Simulation summary

DFT-PBEsol predicts that MnCoNi₆ (Pmm2, orthorhombic) has a total magnetic moment per atom of 1.05 Bohr magnetons per atom.